First-principles data

When triclinic AlTiBO5 (P-1) is calculated with r²SCAN+U, the E_form is -3.04 eV/atom.
When hexagonal Pt3InAs (0001) (P-6m2) is calculated with r²SCAN+rVV10 (remark: perhaps lowered by a distortion), the E_surf is 0.84 J/m^2.
When tetragonal In2SeS2 (I41md) is calculated with r²SCAN+rVV10, the G-modulus is 12 GPa and the modulus of elasticity is 31 GPa.
We ran Boltzmann equation in r²SCAN+rVV10 on cubic Ru2HfSi (Fm-3m) (temperature: 300) and found that its mean phonon thermal conductivity κph at 300 K calculated using r2SCAN with van der Waals corrections is 17.0 W/mK, its smallest principal value of the lattice thermal conductivity tensor at 300 K from the Boltzmann transport equation with r²SCAN is 16.99 W/mK, its max-to-min anisotropy ratio of the phonon thermal conductivity at 300 K from r²SCAN BTE calculations is 1.00, its average phonon broadening relative to mode frequency at 300 K from the BTE with the r2SCAN functional is 0.54 % and its off-diagonal fraction κOD/κL at 300 K (BTE, r2SCAN) is 0.77 %.